r2SCAN+rVV10 run on TlTaSI4 [C2] finished: calculated density = 6.17 g/cc, energy relative to competing phases = 17 meV/atom, atomisation energy per atom = 3.48 eV/atom
r2SCAN+D4 run on triclinic (C6H2O2Cl2)(Cl2) [P-1, No. 2] finished: calculated density = 1.94 g/cc, energy relative to competing phases = 310 meV/atom
r²SCAN run on monoclinic NaClO2 [C2/c, No. 15] finished: net magnetization = 0.00 μB/atom
HSEsol run on orthorhombic ZrI2Br [Amm2, No. 38] finished: calculated minimum direct band gap = 0.95 eV, calculated density = 4.65 g/cc, energy relative to competing phases = 6 meV/atom